At the DD-r2SCAN level, interstitial C in α-quartz SiO2 [P3221] (net spin 1 μB at charge +1 and 0 μB at charge 0) (remark: one charge is never the lowest (negative U); the same atoms are lower as another defect) shows a configuration coordinate displacement ΔQ for the +1/0 transition of 1.62 amu^½ Å and a max. atomic displacement, +1/0 of 0.12 Å.
According to HSE06 hybrid DFT, Os on Al's site in wurtzite AlN [P63mc] (in its lowest form at each charge) (remark: not checked against measurements) has a P_min (q = -1, EF at VBM), lowest principal value of the elastic dipole tensor Pij (P > 0 for expansion) of -5.7 eV, a second-largest principal value of the elastic dipole tensor Pij at q = -1 with the Fermi level at the valence band edge (positive sign for expansion) of 16.3 eV and a largest eigenvalue of the defect force-dipole tensor at charge -1, with the Fermi level at the valence band edge (positive when the defect expands the lattice) of 16.3 eV.
According to transition-state theory on rev-vdW-DF2//r2SCAN+rVV10, the etch step (*Si)2(*SiF)SiF + HF(g) → (*Si)(*SiF)SiF2 + *SiH (HF breaking the Si-Si back bond; doped with P; P in place of a subsurface Si, two bonds from the site) on Si(100)-(2×1), with one F on each dimer atom (1.18 nm² cell) (remark: r2SCAN+rVV10 missed its lab check on barriers; a state is metallic, and so sensitive to the k-mesh; for very heavy doping, and the dopant's effect is uncertain by about 0.1 eV) has a log base 10 of the number of barrier crossings per second per open site from the gas at 25 °C and 1 Torr of -15.8, a log base 10 of the number of barrier crossings per second per open site from the gas at 250 °C and 1 Torr of -7.7, a log base 10 of the number of barrier crossings per second per open site from the gas at 600 °C and 1 Torr of -3.3, a log10 of the elementary-step rate constant in s⁻¹ from the adsorbed state at T = 25 °C of -12.2, a log10 of the elementary-step rate constant in s⁻¹ from the adsorbed state at T = 250 °C of -1.7 and a log10 of the elementary-step rate constant in s⁻¹ from the adsorbed state at T = 600 °C of 3.9.
At the r2SCAN (VASP) level, Mg on Al's site at the intrinsic stacking fault on (111) in AlP [F-43m] (charge -1) (remark: not checked against measurements; uncertain by about 0.005 eV from the potential step across the fault) shows a dopant segregation energy at the site closest to the fault plane, taken from the side of the polar fault with the lower dopant energy, negative values meaning segregation is favored of -0.015 eV and a minimum segregation energy over sites near the planar fault, for the side of the polar fault on which the defect has the lower energy, negative if bound to the fault of -0.019 eV.
According to TASK on r2SCAN+rVV10 geometries, MoTe₂ (2H polytype, P63/mmc) containing 5.4×10²⁰ Re atoms per cm³ on 4.17% of its Mo lattice sites (bulk layered crystal, periodic array of neutral dopants, at the undoped r2SCAN+rVV10 lattice, site symmetry mm2, no spin-orbit coupling) (remark: not checked against measurements; another form is close in energy, and other methods may prefer it) has a calculated average position of the spin-majority impurity-derived gap band with respect to the valence band top of 0.57 eV, a calculated lower edge of the spin-up (majority) impurity band in the bandgap relative to EV of 0.41 eV, a calculated majority-spin in-gap impurity band maximum above the valence band edge of 0.65 eV, an in-gap impurity band filling (majority spin) of 100 %, a percentage rhenium character of the dopant-induced in-gap band in the majority spin channel of 26 % and a proportion of the impurity-induced majority-spin gap states on the rhenium atom's nearest neighbours of 10 %.
At the r2SCAN-D4//ωB97X-D3(BJ) level, gaseous Co(SiH3)(CO) (name: carbonyl(silyl)cobalt) (remark: not checked against measurements; the double hybrid and the other functionals disagree) shows a negative-ion vertical detachment energy of 1.93 eV.
According to r2SCAN-D4//ωB97X-D3(BJ), the gas-phase ion-pair formation e⁻ + GeH3(tBu) → GeH2(tBu)⁺ + H⁻ + e⁻ (remark: not checked against measurements) has a 0 K thermochemical threshold energy of 9.83 eV.
At the r2SCAN meta-GGA level, the Hᵢ defect in AlNTi₂ [P6₃/mmc] (other low-energy H position, 3 Al + 2 Ti coordination, distance to nearest ideal Al site 1.72 Å) shows a smallest ħω of the three localized H modes in a rigid host lattice of 76 meV, a second-lowest of the three local vibrational mode energies of H (host atoms fixed) of 123 meV and a ħω_max of the three H modes (fixed host) of 123 meV.
At the ωB97M(2)//PBE0-D3(BJ) level, the gas-phase reaction SbH2(NMe2) → SbH3 + MeN=CH2 (remark: not checked against measurements) shows a Δ‡H at 298 K (one step) of 292.5 kJ mol⁻¹.
According to LAK on r2SCAN geometries, an O atom (bonded to 4 In; 3.14 Å from the defect) at interstitial H (charge +1; as a hydroxyl; nearest metals In at 2.5 Å, In at 2.6 Å, In at 2.9 Å, In at 3.1 Å and In at 3.3 Å) in amorphous In2O3 (remark: such values missed their lab check; a learned potential made the glass; the structure isn't a minimum in HSE06; the sign means little, as η is near 1) has a ¹⁷O quadrupolar coupling constant C_Q of -1.67 MHz.
According to DFT (PBEsol), an O vacancy in a stack of monoclinic HfO2(001) between Ti3AlC(001) electrodes (2.0 Å from the electrode's outer plane at interface 1, at a site bonded to 2 Hf + 1 Ti, 7.5×10¹³ per cm²) (remark: one site in one model; not checked against measurements) has an E_f at the electrode's EF (O₂ molecule reference) of 5.26 eV, an E_scav(O), this site → interstitial in the electrode interior (negative = exothermic) of 1.10 eV, a scavenging energy for moving this site's O into an existing C vacancy in the electrode (negative = favourable) of -0.40 eV and a ΔE(O: this site → nearer interface), negative if favorable of -0.04 eV.
According to harmonic transition-state theory on r2SCAN+rVV10//rev-vdW-DF2, the MoSi₂(101̄1) surface reaction CH₃Br* → CH₃* + Br* (hexagonal crystal structure, Si-terminated slab) (remark: the same calculation in rev-vdW-DF2 missed its lab check on barriers; the surface itself rearranges) has a 300 °C reverse rate constant per site at unit coverages, log10(k/s⁻¹) of -12.6.
According to HSE06 hybrid DFT, the (C_O + V_O) complex in HfZrO₄ (hafnium zirconate) [Pc] (polar orthorhombic phase, Hf and Zr in alternate (001) planes, charge -1, spin 1/2, on the O site with 1 Hf and 2 Zr at a mean 2.11 Å and the O site with 2 Hf and 2 Zr at a mean 2.19 Å, about C1 symmetry, nucleus: O with 2 Zr at 2.13 to 2.18 Å and 2 Hf at 2.13 to 2.28 Å, 2.18 Å from the atom with the most spin) (remark: this charge is never the stable one) has a ¹⁷O isotropic hyperfine coupling constant of -17.8 MHz, an anisotropic ¹⁷O hyperfine coupling constant b (A∥ = a + 2b) of -2.22 MHz, a ¹⁷O quadrupolar coupling constant CQ of -1.18 MHz, an asymmetry of the EFG tensor of 0.78, a net spin within the atom's Voronoi cell of 0.017 electrons and a Ns↑ − Ns↓ in the atom's PAW sphere of 0.002 electrons.
At the PBE0-D3(BJ) on r2SCAN+rVV10 geometries level, the reaction Si-O + H2O → Si-OH + H-O of one molecule with one Si-O bond in OSG (SiCOH) with two methyl groups per three Si atoms (modeled as Si₂₇C₁₈O₄₅H₅₄) (at one 1.64 Å bond selected for a low product energy, attacked Si coordinated by 3 O and 1 C, leaving O by 2 Si, Si–O–Si angle 140°) (remark: the glass is a bond-switching model) shows a calculated E_LUMO − E_HOMO at Γ for the starting cell without the molecule of 7.88 eV, a calculated Eg (supercell, Γ, pre-reaction complex) of 7.89 eV, a calculated Γ-point band gap of the cell at the transition state of 7.57 eV and a calculated Eg (supercell, Γ, product state) of 7.95 eV.
According to transition-state theory on rev-vdW-DF2//r2SCAN+rVV10 (no better than guessing on published processes), the initial uptake of bis(tert-butylimido)bis(dimethylamido)molybdenum after the inhibitor aniline (100 Pa; a layer with a one-molecule gap in each cell wherever it stays) on bare Mo(110) surface relative to amorphous SiO₂ with 4.1 OH nm⁻² (P_prec = 10 Pa) (remark: this method missed its lab check on sticking probabilities; first steps on ideal surfaces, not a film's selectivity; one patch of a glass that a learned potential made; the limits are for a further step that takes 1 s or no time; the slab has a lower form; this approach missed its lab check on selectivity; uptake on Mo(110) is rough; uptake on SiO2 may be too high) has a lower bound on the orders of magnitude by which uptake is faster on Mo(110) than on SiO₂ at 150 °C of -5.0, a lower bound on the orders of magnitude by which uptake is faster on Mo(110) than on SiO₂ at 250 °C of -8.6, a lower bound on the orders of magnitude by which uptake is faster on Mo(110) than on SiO₂ at 350 °C of -10.9, an upper limit of log10(R_Mo(110)/R_SiO₂) for uptake at 150 °C of -2.3, an upper limit of log10(R_Mo(110)/R_SiO₂) for uptake at 250 °C of -3.8 and an upper limit of log10(R_Mo(110)/R_SiO₂) for uptake at 350 °C of -4.8.
At the rev-vdW-DF2//r2SCAN+rVV10 level, the reaction MoO2(acac)2 → C10H13MoO6* + H* (by C-H scission; MoO2(acac)2 = bis(acetylacetonato)dioxomolybdenum) at a full inhibitor layer of acetic acid (bound by AcOH → C2H3O* + O* + ½ H2; 3.9 per nm²), less one molecule per cell, on clean (110) facet of Mo (in-plane cell area 1.54 nm²) (remark: not checked against measurements) shows an ETS relative to the separated reactants of -1.80 eV, an Ea from the adsorbed state of 1.08 eV and an ETS(inhibited) − ETS(uninhibited), each at its best site of 4.03 eV.
At the HSE06 on r2SCAN geometries level, slip by 1/2[1-10] on (111) in BAs [F-43m] (in the shuffle set, with 2×10²⁰ free holes per cm³) (remark: not checked against measurements) shows a γus (normal and lateral relaxation) of 3145 mJ/m².
According to r2SCAN+rVV10 with HSE06 band edges, the W_Mo defect in 2H-molybdenum(IV) selenide (best-case growth conditions for incorporation, μ_W = 0 eV and μ_Mo = -0.42 eV with the elemental standard states as zero) (remark: not checked against measurements) has an energy of formation for net charge 0 with the electron chemical potential at the VBM of -0.01 eV and a defect formation energy with EF halfway between the VBM and CBM of -0.01 eV.
According to CCSD(T)//PBE0-D3(BJ), the gas-phase reaction GeCl3(NCO) → GeCl3 + NCO (remark: not checked against measurements) has an enthalpy of bond dissociation at 298 K of 387.6 kJ mol⁻¹.
According to PBEsol (partly with r2SCAN force constants) + Boltzmann transport (3- and 4-phonon and isotope scattering), AlSb (aluminium antimonide) [F4̄3m] (at 300 K within the relaxation time approximation) has a phonon MFP at 10% thermal conductivity accumulation of 39 nm, a phonon MFP at 50% thermal conductivity accumulation of 390 nm and a phonon MFP at 90% thermal conductivity accumulation of 4000 nm.
According to a collision-limit estimate on CCSD(T)//PBE0-D3(BJ), the gas-phase reaction TaCl4(OPh) → TaCl4 + OPh (remark: not checked against measurements) has a log10 of the upper limit to the high-pressure-limit rate constant (s⁻¹) at 200 °C of -16.3, a log10 of the upper limit to the high-pressure-limit rate constant (s⁻¹) at 300 °C of -10.0 and a log10 of the upper limit to the high-pressure-limit rate constant (s⁻¹) at 400 °C of -5.7.
At the HISS level, the Oᵢ defect in 4H-carborundum [P6₃mc] (μ_tot(q = +1) = 1 μB, μ_tot(q = 0) = 0 μB, q = 0 in a metastable atomic configuration) (remark: such values missed their lab check) shows a vertical emission energy for radiative electron capture at charge state +1 of 1.30 eV and a vertical absorption energy for exciting a valence band electron to the defect at charge +1 of 2.38 eV.
At the CCSD(T)//ωB97X-D3(BJ) level, the gas-phase dissociative electron attachment e⁻ + ZnH(iPr) → ZnH⁻ + iPr (remark: not checked against measurements) shows a 0 K thermochemical threshold energy of 2.00 eV.
At the rev-vdW-DF2 level, the Ru(101̄1) slab with a single B-for-Ru substitution at 2.3 Å depth (remark: this method missed its lab check on pure metals; a host atom moved far off its site) shows a ΔE_sub (B from BH₃(g) − 3/2 H₂(g), Ru to Ru(s)) of 0.69 eV and an E_segr from a like site at 4.4 Å depth to this site (negative if exothermic) of -0.18 eV.